DFT results

Calculations on SiH$_3$CH$_3$* dissociation to SiH$_2$CH$_3$* + H* over Br-precovered (8.8 nm⁻²), Si-terminated C54-TiSi$_2$(111) (1.36 nm² of surface per periodic cell) with r2SCAN+rVV10//rev-vdW-DF2 (remark: the same calculation in rev-vdW-DF2 missed its lab check on clean surfaces' barriers; the layer has a lower arrangement that the search missed; the surface itself rearranges; the search may have missed a lower arrangement of the layer; may include a further rebuilding of the surface; the layer is metastable) yield an apparent activation energy relative to the gas-phase reactant of 0.79 eV.